Simulation summary

transition-state theory on r²SCAN+rVV10 run on amorphous HfO2 with 6.7 OH/nm², reaction O-H* + Hf(MeCp)2Me2 → O-Hf(MeCp)2Me* + CH4 (Hf(MeCp)2Me2 = dimethylbis(methylcyclopentadienyl)hafnium) at a full inhibitor layer of acetylacetone (enol) (bound by Hacac + OH* → C5H7O2* + H2O; 3.3 per nm²), 1.19 nm² surface unit cell, gas-phase pressure of 10 Pa (remark: not checked against measurements; from a constrained structure, not a true saddle; one patch of a glass that a learned potential made; the final products' energy is unknown; with estimated vibrations) finished: log10(net TOF / s⁻¹) at 150 °C, without competing reactions = -38.6, log10(net TOF / s⁻¹) at 250 °C, without competing reactions = -31.8, log10(net TOF / s⁻¹) at 350 °C, without competing reactions = -27.2
transition-state theory on optB88-vdW//r²SCAN+rVV10 run on amorphous SiO2 surface with a Si-CH3 density of 4.1 nm⁻², reaction Mo(PhEt)2 → Mo(PhEt)* + PhEt (Mo(PhEt)2 = bis(ethylbenzene)molybdenum), 1.45 nm² surface unit cell, gas-phase pressure of 10 Pa (remark: r2SCAN+rVV10 missed its lab check on sticking probabilities; a higher saddle may lie on the way; a lower path may exist; an unconfirmed saddle; from a constrained structure, not a true saddle; may include the release of crowding strain; one patch of a glass that a learned potential made; the slab may have a lower form) finished: log10(net TOF / s⁻¹) at 150 °C, without competing reactions = -19.2, log10(net TOF / s⁻¹) at 250 °C, without competing reactions = -14.6, log10(net TOF / s⁻¹) at 350 °C, without competing reactions = -11.5, log10(net TOF / s⁻¹) at 450 °C, without competing reactions = -9.3
transition-state theory on r²SCAN+rVV10 run on bare Ru(10-10), reaction MoOCl4 → MoCl4* + O*, 0.92 nm² cell, gas at 10 Pa (remark: this method missed its lab check on sticking probabilities; a bond of the adsorbed molecule is much longer than in the gas; a higher saddle may lie on the way; r2SCAN+rVV10's magnetism here may be an artefact; the product can fall back, so it assumes a further step that takes 1 s; with estimated vibrations) finished: log10(net TOF / s⁻¹) at 150 °C, without competing reactions = 4.2, log10(net TOF / s⁻¹) at 250 °C, without competing reactions = 4.1, log10(net TOF / s⁻¹) at 350 °C, without competing reactions = 3.9, log10(net TOF / s⁻¹) at 450 °C, without competing reactions = 3.5
transition-state theory on optB88-vdW//r²SCAN+rVV10 run on W(110) (clean surface), reaction Hf(NMe2)4 → C8H23HfN4* + H* (by C-H scission; Hf(NMe2)4 = tetrakis(dimethylamido)hafnium) at a full inhibitor layer of benzoic acid (bound by PhCOOH → C7H5O2* + ½ H2; 2.0 per nm²), less one molecule per cell,, 1.48 nm² surface unit cell, gas-phase pressure of 10 Pa (remark: not checked against measurements; assumes that the H is carried off; with estimated vibrations) finished: log10(net TOF / s⁻¹) at 150 °C, without competing reactions = 4.1, log10(net TOF / s⁻¹) at 250 °C, without competing reactions = 4.1, log10(net TOF / s⁻¹) at 350 °C, without competing reactions = 4.0
transition-state theory on optB88-vdW//r²SCAN+rVV10 run on bare (100) face of TiN, reaction RuCpEt(CO)2 → RuC9H10O2* (in which its C bonds to the surface's N; RuCpEt(CO)2 = dicarbonyl(cyclopentadienyl)(ethyl)ruthenium), 1.16 nm² surface unit cell, gas-phase pressure of 10 Pa (remark: r2SCAN+rVV10 missed its lab check on sticking probabilities; the product can fall back, so it assumes a further step that takes 1 s; the saddle may be that of another motion) finished: log10(net TOF / s⁻¹) at 150 °C, without competing reactions = -4.9, log10(net TOF / s⁻¹) at 250 °C, without competing reactions = -5.1, log10(net TOF / s⁻¹) at 350 °C, without competing reactions = -6.9, log10(net TOF / s⁻¹) at 450 °C, without competing reactions = -8.1
transition-state theory on rev-vdW-DF2//r²SCAN+rVV10 run on Cu(100) (clean surface), reaction RuO4 → RuO3* + O*, 1.01 nm² surface unit cell, gas-phase pressure of 10 Pa (remark: this method missed its lab check on sticking probabilities; a higher saddle may lie on the way; the path was followed in a higher electronic state) finished: log10(net TOF / s⁻¹) at 150 °C, without competing reactions = 4.3, log10(net TOF / s⁻¹) at 250 °C, without competing reactions = 4.2, log10(net TOF / s⁻¹) at 350 °C, without competing reactions = 3.9, log10(net TOF / s⁻¹) at 450 °C, without competing reactions = 3.5